First-principles data

r²SCAN predicts that the (11-20) surface of Ti3VCN3 in R3m (7.4 Å film) has a density of states within about 0.2 eV of the Fermi level of 0.491 states/eV per atom. SOGGA predicts that BaCuNiP4 in I-4m2 has a density of states within about 0.4 eV of the Fermi level of 0.240 states/eV per atom and an energy of mixing from BaNi2P4 and BaCu2P4 in the I4/mmm structure of -15.45 meV/atom. PBEsol predicts that FePdNi3 in P-1 has a calculated band gap of 0.00 eV. r²SCAN gives As on the Si site in Ca2Pt6Si3 in P31m, No. 157 (1-in-9 replacement) a density of states within about 0.4 eV of the Fermi level of 0.370 states/eV per atom. rMS-RPBEl gives Sb substituting for Se in NaAlSe2 in C2/c (1 in 16) a net spin moment of the cell of 0.999 μB and a largest spin moment on one atom of 0.283 μB. r2SCAN+SOC predicts that a (100)-oriented YZrGe surface in P4/nmm, No. 129 (16.5 Å slab) has a density of states within about 0.2 eV of the Fermi level of 0.905 states/eV per atom. HSEsol predicts that Ni on the Pt site (14-fold site) in Mg4Pt3 in R-3m, No. 166 (1-in-12 replacement) has a density of states within about 0.4 eV of the Fermi level of 0.282 states/eV per atom. HSE06 predicts that La on the Sr site (14-fold site) in Sr3Mg2 in P4/mbm, No. 127 (1-in-24 replacement) has a density of states within about 0.4 eV of the Fermi level of 0.881 states/eV per atom. HSE06 predicts that a (110)-oriented VWMoRu surface in F-43m, No. 216 (10.8 Å slab) has a work function of 4.85 eV. r²SCAN gives a (101)-oriented La3Ag2Zn surface in P4/mmm, No. 123 (10.6 Å slab) a surface energy of 1.06 J/m². MVS gives the (100) surface of CaIrSn3 in I4mm (7.1 Å film) (remark: doubtful: the cells may differ in a second way, such as a distortion that only some of them made, so their differences needn't come from the stated change) a work function of 4.12 eV. MACE-MPA-0 (machine-learned potential) predicts that a neutral Ir vacancy in IrNi3Si4 in R3 (32-atom cell, from the pure elements) has a defect formation energy of 1.73 eV.